| Crystal | Symmetry | System | Functional | Result |
|---|---|---|---|---|
| YScInN3 | P3m1 | -2% uniaxial strain along [0001] | PET-OMAD-S (machine-learned potential) | mean atomic volume 12.5 Å^3/atom |
| HfSiN2O | Cc | - | MACE-MPA-0 (machine-learned potential) | ΔHf -1.89 eV per atom |
| trigonal Cd3Zn3SSe5 | No. 156 | - | DFT-PBEsol | directionally averaged hole effective mass (harmonic mean) 0.239 m0 |
| rhombohedral Y2Mn5Fe6Co6 | No. 166 | - | DFT-PBE | net spin moment 0.87 Bohr magnetons per atom |
| WCrN | P4/nmm | - | MACE-MPA-0 (machine-learned potential) | G_VRH 73.19 GPa; Hill-averaged Young's modulus 199.0 GPa; elastic stiffness constant C11 461.2 GPa; elastic stiffness constant C12 292.9 GPa; elastic stiffness constant C13 150.9 GPa; elastic stiffness constant C33 233.3 GPa |
| orthorhombic Ti2HfCN2 | No. 44 | +1% strain along the [100] axis, no transverse cell relaxation | PET-MAD-S 1.6 (machine-learned potential) | total energy per atom referenced to zero strain 1.457 meV/atom; uniaxial stress σ (positive in tension) 4.402 GPa |
| ScGaO3 | C2/m | - | SevenNet-0+D3(BJ) (machine-learned potential) | G_VRH 59.31 GPa; Hill-averaged Young's modulus 156.2 GPa; Poisson's ratio (Voigt–Reuss–Hill average) 0.317; longitudinal wave velocity of the polycrystalline aggregate 6.981 km/s; S-wave velocity of the polycrystalline material 3.616 km/s; Debye temperature from elastic wave velocities 527.7 K |
| tetragonal ordered Sn0.2Si0.8C | No. 119 | (100) plane strained biaxially by +3% | PET-OMAD-S (machine-learned potential) | total energy per atom referenced to zero strain 28.75 meV/atom; mean in-plane stress σ∥ (positive = tensile) 12.91 GPa |